Calculated properties

We ran r²SCAN+rVV10 on a Zn atom (bonded to 2 C, and to 2 Ni and Si of the surface) of intact adsorbed ZnEt2 on pristine (010) facet of Pnma NiSi (smallest lattice constant b) (adsorption density 0.44 nm⁻²) (remark: the thin slab distorts; the surface is metastable, as it has a lower form; at best metastable, as a reacted form is lower) and found that its smallest bond length d(Zn–C) is 2.00 Å, its longest Zn–C bond length is 2.13 Å, its min. Zn-Ni bond length (to surface) is 2.40 Å, its longest Zn–Ni bond length to the surface is 2.65 Å, its bond length between adsorbate Zn and surface Si is 2.51 Å and its height z (z = 0 at the top heavy atom of the adsorbate-free surface) is 1.6 Å.